1. Sn_Ni defect 1.7 Å beneath the Ni/Si-terminated (111) surface of NiSi, lattice constants ordered b < a < c, tin displaced from the site upon relaxation: BEEF-vdW on rescaled rev-vdW-DF2 geometries (remark: the same calculation in rev-vdW-DF2 missed its lab check on pure metals; metastable, as the impurity lies over 1 eV lower away from the site; reference state: metastable, as a structure with a displaced host atom lies over 1 eV lower) E_seg (vs. equivalent site 4.0 Å deep, negative when this site is preferred) -1.07 eV
2. A-lanthanum oxide, aluminum incorporated on the lanthanum sublattice (Al(La)), ground-state configuration in each charge state: r2SCAN (remark: not checked against measurements) relaxation volume of the defect with charge -1, electron chemical potential at the VBM -2.7 Å^3, charge-state -1 relaxation volume, Fermi level pinned to the conduction band edge -3.0 Å^3
3. antiparallel bilayer of CdI2-type CaCl2 on InSe midway between AbbA BaC and AbbA CbA stacking, atomic planes listed from the bottom, A/B/C for anions, layers strained to share one in-plane unit cell: optB86b-vdW (remark: not checked against measurements) electrostatic potential of the top vacuum region relative to the bottom one 92.9 mV
4. amorphous InGaZnO4, Zn atom (bonded to 4 O; 2.85 Å from the defect) at an O vacancy holding two H (charge +2; as one H on metal and a hydroxyl; the missing O was bonded to 3 In and 1 Zn; nearest metals In at 1.8 Å, Zn at 2.0 Å, In at 2.4 Å, In at 2.6 Å and Ga at 3.5 Å): LAK on r2SCAN geometries (remark: such values missed their lab check; a learned potential made the glass; includes a lasting rearrangement of the glass; the sign means little, as η is near 1) zinc-67 quadrupolar coupling C_Q -9.0 MHz
5. ordered Hf0.5Zr0.5O2 (space group Pc), potassium in an interstitial position (K(i)), atomically ordered alloy, minimum-energy site along the migration pathway: PBEsol (remark: a rival form or path lies close; not checked against measurements) lowest eigenvalue of the elastic dipole tensor in charge state +1, with the Fermi level at the VBM (positive for lattice expansion) 14.3 eV, intermediate principal component of the defect elastic dipole in charge state +1, Fermi energy at the valence-band maximum, positive for a defect that expands the host 24.5 eV, largest principal elastic dipole component, q = +1, Fermi level referenced to and set at the VBM (positive sign for lattice dilation) 31.6 eV
6. beta-silicon nitride, manganese incorporated on the silicon sublattice (Mn(Si)), charge state -2, 5 unpaired electrons, free-carrier scattering neglected, defect concentration 1 × 10²⁰ cm⁻³, directionally averaged: PBEsol (partly with r2SCAN force constants) + T-matrix and Boltzmann transport (remark: the same calculation in r2SCAN missed its lab check on dopants that give free carriers; leaves out scattering by the defect's spin or reorientation; may not be converged in the phonon mesh; this method makes the pure crystal's conductivity far too high) lattice thermal conductivity at 300 K with defect scattering from the mass difference only 126 W/(m K)
7. titanium vacancy on the silicon/titanium-terminated (130) face of C49-type TiSi2, unreconstructed surface, lowest-energy termination: RPBE (remark: the same calculation in r2SCAN missed its lab check on pure metals' adatoms; its lowest form is Si vacancy plus Ti vacancy plus Si adatom; a lower path may exist; uses lower magnetic states in which it wasn't relaxed; this ideal face wouldn't be stable in equilibrium) transition state energy E_TS across [001] with the unreconstructed defect as the energy zero 3.44 eV
8. TiO2(110) (rutile, initially clean) following 1:2 O-to-Br exchange of 1.7 O/nm², reaction O(surface) + Br2(g) → 2 Br(surface) + 1/2 O2(g), lateral cell area of 1.15 nm²: HSE06//r2SCAN+rVV10 (remark: not checked against measurements; a rebuilt layer, which a real surface needn't reach; sensitive to the slab's thickness) mean reaction energy between zero coverage and this coverage 0.66 eV
9. H-elimination step cyclo[CCCH2CH2CCCH2CH2]* → cyclo[CCCH2CH2CCCH2CH]* + H* on an Ir(211) slab: optB88-vdW//rev-vdW-DF2 (remark: not checked against measurements) ΔE_rxn (species adsorbed separately) -0.40 eV
10. SiO2/Si0.75Ge0.25(110) system with the in-plane lattice parameter fixed to that of Si, O vacancy (charge 0; 0.9 Å into the amorphous SiO2 from the interface; nearest its centre are Si at 1.4 Å, Si at 1.4 Å and O at 2.4 Å) in a stack: PBEsol on HSE06 geometries (remark: atoms' shifts narrowly missed their lab check; one small model of the interface) defect-induced Si 2p core-level binding energy shift (initial-state approximation, single atom at 3.3 Å from the defect centre, lower-valued of 2 groups there) 0.09 eV, defect-induced initial-state Si 2p binding-energy shift for one atom 3.3 Å from the defect center (higher-valued of 2 site types at that distance) 0.24 eV, initial-state O 1s binding energy shift due to the defect, for a single atom 3.5 Å from the defect centre 0.02 eV, defect-induced initial-state O 1s binding-energy shift averaged over 2 atoms 3.7 Å from the defect center 0.01 eV, defect-induced initial-state O 1s binding-energy shift averaged over 2 atoms 3.8 Å from the defect center 0.01 eV, initial-state O 1s binding energy shift due to the defect, for a single atom 3.9 Å from the defect centre 0.01 eV
11. rhodium (Rh) (space group Fm-3m), Cd replacing Rh at the coherent twin interface with (111) twin plane: PBEsol on r2SCAN geometries (remark: not checked against measurements) E_seg at the site nearest the fault plane, negative for binding -0.071 eV
12. otherwise clean Si(001)-2×1 with one Sn atom at the nearest like top-layer site not bonded to the site, reaction H* + H* → H2(g) (recombinative desorption) at the two atoms of one dimer (Si-H and Si-H), 2.36 nm² slab cell: HSE06-D3(BJ)//r2SCAN+rVV10 (remark: r2SCAN+rVV10 missed its lab check on barriers) activation barrier 2.41 eV, backward barrier from the adsorbed products 0.53 eV
13. amorphous Ga2O3, O atom (neighbours Ga at 1.86 Å (which has 3 O), Ga at 1.93 Å (5 O), Ga at 1.95 Å (6 O); 2.8 Å from the defect) at an O vacancy holding one H (charge 0; as H on metal; the missing O was bonded to 3 Ga; nearest metals Ga at 1.7 Å, Ga at 1.8 Å, Ga at 1.9 Å, Ga at 3.3 Å and Ga at 3.3 Å): LAK on r2SCAN geometries (remark: not checked against measurements; a learned potential made the glass; this form is never the stable one in HSE06) Fermi contact coupling A_iso of ¹⁷O -72.0 MHz, smallest-magnitude principal value of the ¹⁷O hyperfine tensor -58.0 MHz, principal ¹⁷O hyperfine coupling constant of intermediate magnitude -58.0 MHz, largest-magnitude principal component of the oxygen-17 hyperfine interaction -100 MHz
14. gaseous Ru(acac)2⁺, quartet, cation of: bis(acetylacetonato)ruthenium: B2GP-PLYP-D3(BJ)//ωB97X-D3(BJ) doublet-state electronic energy with respect to the quartet state 0.52 eV
15. amorphous Al2O3/amorphous SiO2 heterostructure, O atom (bonded to 1 H at 0.97 Å, 1 Si at 1.74 Å and 1 Al at 1.82 Å; bonded to the added H; 1.2 Å into the amorphous SiO2 from the interface) at interstitial H (charge +1; 1.9 Å into the amorphous SiO2 from the interface) in a stack: PBEsol ΔSCF on HSE06 geometries (remark: atoms' shifts narrowly missed their lab check; one small model of the interface) change in the same atom's O 1s binding energy on introducing the defect 3.88 eV, initial-state component of the O 1s CLS vs. the same atom in the defect-free cell 3.50 eV, ΔE_B^final(O 1s), screening term only, vs. the same atom without the defect 0.38 eV
16. non-crystalline In–Ga–Zn oxide with [In]:[Ga]:[Zn] = 2:1:1, Zn atom (neighbours O at 1.92, 1.93, 2.01 and 2.02 Å; nearest metal Zn at 2.83 Å; 2.23 Å from the defect) at interstitial H (charge +1; as a hydroxyl; nearest metals Zn at 2.2 Å, Ga at 2.4 Å, Zn at 2.4 Å, In at 2.6 Å and In at 2.8 Å): HSE06 ΔSCF on r2SCAN geometries (remark: not checked against measurements; a learned potential made the glass; without the cell's charged background, about 0.2 eV higher per unit of positive charge) Zn 2p BE shift vs. mean Zn BE of the defect-free film 0.25 eV